First-principles data

rhombohedral NbBe3 (#166), W-on-Nb substitution (16-fold site), 1 out of 12
functional: LAK
remark: doubtful: it includes the strain energy of another functional's geometry
substitutional energy: -0.09 eV

tetragonal zirconium dioxide, Re-on-Zr substitution, 1 out of 16
functional: MACE-MPA-0 (machine-learned potential)
substitutional energy: 7.45 eV

orthorhombic calcium fluoride (#62), Er-on-Ca substitution, 1 out of 8
functional: PBEsol
substitutional energy: 0.89 eV

cubic perovskite thallium manganese chloride (#221), I-on-Cl substitution, 1 out of 18
functional: r2SCAN+rVV10
remark: doubtful: it includes the strain energy of another functional's geometry
substitutional energy: 1.27 eV

Ir3Sn7 (Im-3m), Pt substituting for Ir, 1 in 12
functional: SevenNet-0 (machine-learned potential)
substitutional energy: -0.40 eV

In2Ga3As3Sb2 (Cm), Ge substituting for As (site 1 of 3), 1 in 9
functional: GAM
remark: doubtful
substitutional energy: 0.85 eV

wolframite-type indium vanadate, Ti-on-In substitution, 1 out of 4
functional: HSE06
substitutional energy: -4.69 eV

orthorhombic Al3Co6NbTi2 (#25), Ta-on-Ti substitution (next to 4 Al and 8 Co), 1 out of 8
functional: PBEsol
substitutional energy: 0.94 eV

cubic lutetium pyrogermanate, Sb-on-Ge substitution, 1 out of 8
functional: HSE06
substitutional energy: 3.49 eV

Ta4Al5 (I4/mmm), Zn substituting for Al (next to 8 Al and 4 Ta), 1 in 15
functional: PET-MAD-S 1.6 (machine-learned potential)
substitutional energy: 0.11 eV

tetragonal SnGe11 (#115), B-on-Ge substitution (site 1 of 6), 1 out of 44
functional: r2SCAN
substitutional energy: 1.03 eV

niobium trisulfide-I (#2), Ta-on-Nb substitution (site 1 of 2), 1 out of 8
functional: r2SCAN+D3(BJ)+SOC
remark: doubtful: it includes the strain energy of another functional's geometry
substitutional energy: 0.23 eV

ullmannite-type BiIrSe, Te-on-Bi substitution, 1 out of 8
functional: MACE-MPA-0 (machine-learned potential)
substitutional energy: -0.34 eV

La2IrIn8 (Cmmm), Sr substituting for La, 1 in 6
functional: optB88-vdW
remark: doubtful: it includes the strain energy of another functional's geometry
substitutional energy: 0.45 eV

A15 PtNb3 (#223), Zr-on-Pt substitution, 1 out of 8
functional: r2SCAN
substitutional energy: 2.01 eV

rhombohedral Rh2La3 (#148), Hf-on-La substitution (4-fold site), 1 out of 18
functional: r2SCAN
substitutional energy: 0.60 eV

Ba2MgBiO6 (Fm-3m), Cd substituting for Mg, 1 in 4
functional: MACE-MPA-0 (machine-learned potential)
substitutional energy: 3.49 eV

cubic titanium disulfide, Ca-on-Ti substitution, 1 out of 16
functional: PBEsol
substitutional energy: 1.70 eV

orthorhombic germanium disulfide (#43), Sn-on-S substitution (site 1 of 3), 1 out of 24
functional: r2SCAN
remark: doubtful: it relaxed to a cell whose proportions differ from the given one's by over 8%
substitutional energy: 1.38 eV

cubic gold (#229), substitutional Sb, 1 out of 32
functional: r2SCAN+rVV10
substitutional energy: 0.63 eV

ZrPtGe (P63mc), Sn substituting for Ge, 1 in 12
functional: HSE06
substitutional energy: 0.46 eV

orthorhombic dicalcium aluminate (#46), Pd-on-Ca substitution, 1 out of 8
functional: PBEsol
substitutional energy: 7.35 eV

hexagonal Al3Ni2Sc (#194), Zn-on-Ni substitution, 1 out of 16
functional: r2SCAN-L
remark: doubtful: it includes the strain energy of another functional's geometry
substitutional energy: 1.22 eV

triclinic In6Zr5Mg (#2), Ti-on-Zr substitution (next to 8 In, 1 Mg and 3 Zr), 1 out of 10
functional: r2SCAN
substitutional energy: 0.44 eV

monoclinic SnSi11 (#6), B-on-Si substitution (site 6 of 11), 1 out of 22
functional: LDA
remark: doubtful: it includes the strain energy of another functional's geometry
substitutional energy: 0.83 eV

hexagonal Ga3Zr5O (#193), Pb-on-Zr substitution (17-fold site), 1 out of 20
functional: LDA
remark: doubtful: it includes the strain energy of another functional's geometry
substitutional energy: 2.17 eV

monoclinic Ni7Sc3P4 (#12), Mn-on-Ni substitution (site 2 of 4), 1 out of 14
functional: r2SCAN
substitutional energy: 0.19 eV

rhombohedral CuRu3Ta2Ti2 (#160), Pt-on-Cu substitution, 1 out of 4
functional: r2SCAN
substitutional energy: -1.00 eV

2H-CuYO2 (#194), Br-on-O substitution, 1 out of 16
functional: vdW-DF2
remark: doubtful: it includes the strain energy of another functional's geometry
substitutional energy: 4.72 eV

tetragonal Zn2Rh4TiMg (#123), Ga-on-Zn substitution (site 1 of 2), 1 out of 8
functional: vdW-DF2
remark: doubtful: it includes the strain energy of another functional's geometry
substitutional energy: -0.57 eV

In4Se3S, Sb-on-Se substitution (site 3 of 3) in a sheet, 1 out of 12
functional: r2SCAN+D3(BJ)
substitutional energy: 2.34 eV

rhombohedral GaMn (#166), Fe-on-Mn substitution (site 1 of 3), 1 out of 13
functional: HSE06
remark: doubtful: it includes the strain energy of another functional's geometry
substitutional energy: -1.52 eV